Calculated properties

Crystal	System	Functional	Remark	Nearest surface Al distance from adsorbate Cl [Å]
atomic Cl adsorbed on Al-terminated θ-CuAl2(001) precovered with 19.2 H per nm²	1.46 nm² cell	rev-vdW-DF2	the surface itself rearranges	2.16